DFT (PBEsol) predicts that a (001) film of AuAg4 (about 10 Å thick ({100} on the underlying cubic axes), with Li for the outermost Ag) has a DOS near E_F (about ±0.2 eV) of 0.355 states/eV per atom. HISS+SOC gives the (100) surface of CaZrV2O8 (I-4m2) (10.5 Å film) a theoretical band-gap energy of 4.8 eV. rVV10 predicts that HfZrTaS₆ (P312) (remark: without LO-TO splitting) has a top zone-centre optical mode of 337 cm⁻¹. vdW-DF2 gives a selenium-for-bromine substitution (next to 5 Cs and 1 Rb) in ordered Cs₀.₇₅Rb₀.₂₅Br (Cmmm) (1/16 substitution) (remark: doubtful: differences from other cells or methods may come from unequal k-meshes, smearings or other settings) a largest local magnetic moment (spin contribution) of 0.487 Bohr magnetons. HSE06 hybrid DFT gives YNi₄Sb₂ (P4₂/mnm) a theoretical band-gap energy of 0.0 eV. r2SCAN+SOC predicts that the (001) surface of Ra2PdO3 (Immm) (13.5 Å film) (remark: doubtful: it includes the strain energy of another functional's geometry) has a surface formation energy of 0.4 J/m^2. DFT (PBEsol) predicts that Co₄Pd₃Mn₂ (C2/m) has an atomic volume of 13 Å^3/atom. DFT (PBEsol) gives MgZnCdS2Se (Cc) a formation energy of -0.9 eV atom⁻¹. DFT-LDA gives SbAsTe₃ (Pnma) a theoretical band-gap energy of 0.4 eV. r2SCAN meta-GGA predicts that a neutral cobalt antisite on the rhodium site in RhCo₃N (Pm-3m) (40-site supercell) has a DOS near E_F (about ±0.4 eV) of 0.858 states/eV per atom, a spin polarization ratio near the Fermi energy of -79.67 %, a total spin moment per cell of 52.35 Bohr magnetons and a largest local magnetic moment (spin contribution) of 2.066 Bohr magnetons. MACE-MPA-0 (machine-learned potential) gives a neutral potassium antisite on the sodium site in ordered K₀.₅Na₀.₅LiS (P4mm) (24-atom supercell, referenced to the pure elements) a formation enthalpy of -0.1 eV. DFT-LDA predicts that Ir substituting for Mg in MgCu2SiS4 (Pmn21) (1 in 4) has a total spin moment per cell of 1 Bohr magnetons and a largest local magnetic moment (spin contribution) of 0.514 Bohr magnetons. MS0 gives the Pt₄Sn(100) surface (I4/m) (slab thickness = 9.4 Å) (remark: doubtful: it includes the strain energy of another functional's geometry) a surface formation energy of 1.6 J/m^2. DFT-LDA gives the (11-20) surface of Ni2AuInSb (P3m1) (6.3 Å film) a DOS near E_F (about ±0.2 eV) of 0.715 states/eV per atom. vdW-DF3-opt1 gives BaCd₂ (Imma) a DOS near E_F (about ±0.4 eV) of 0.798 states/eV per atom. r2SCAN meta-GGA predicts that a lanthanum-for-barium substitution in BaCuSi₂P₃ (P2₁/m) (1/6 substitution) has a theoretical width of the largest electronic gap close to E_F of 0.460 eV and a theoretical gap between the highest occupied and lowest unoccupied levels of 0.000 eV. HSE06 hybrid DFT predicts that a neutral O vacancy (site 1 of 4) in LuWO4Cl (P-1) (28-atom cell) has a theoretical gap between the highest occupied and lowest unoccupied levels of 2.487 eV. PET-MAD-S 1.6 (machine-learned potential) predicts that a neutral Se vacancy in Fr2CdSe2 (Ibam) (30-atom cell, from the pure elements) has a formation enthalpy of 3.1 eV. r2SCAN meta-GGA predicts that the NiAuZn₃(010) surface (P2₁/m) (slab thickness = 3.7 Å) has a work function φ of 3.8 eV. r2SCAN meta-GGA gives an iron-for-rhodium substitution in Li₃RhH₄ (Cmcm) (1/8 substitution) a total spin moment per cell of 1 Bohr magnetons and a largest local magnetic moment (spin contribution) of 1.396 Bohr magnetons. HSE06 hybrid DFT predicts that the (001) facet of sodium hydrogen difluoride (NaHF₂) (Pnnm) (slab thickness = 10.3 Å) has an electron affinity of 1.1 eV. r2SCAN meta-GGA gives the Pt₆Cu₅Sb(001) surface (Immm) (slab thickness = 5.9 Å) a mean nearest-neighbour (NN) spacing of 2.631 Å, a height difference between the highest and lowest nuclei in the film of 4.250 Å and a smallest interatomic separation of 2.592 Å. DFT (PBEsol) predicts that Cs₂VOF₅ (I4mm) has a theoretical E_g (direct) of 2.966 eV. r2SCAN meta-GGA predicts that Fe₂Co₂PtNi (P-3m1) has a lattice parameter a of 4.074 Å, a c of 5.052 Å, a mass density of 11.05 g/cm^3, a mean nearest-neighbour (NN) spacing of 2.454 Å and a smallest interatomic separation of 2.418 Å.